KLuO2 [R-3m] by r²SCAN => D_calc 6.72 g/cm3, E_hull (compound itself excluded from the hull) -166 meV per atom, crystal binding energy relative to isolated atoms 5.73 eV per atom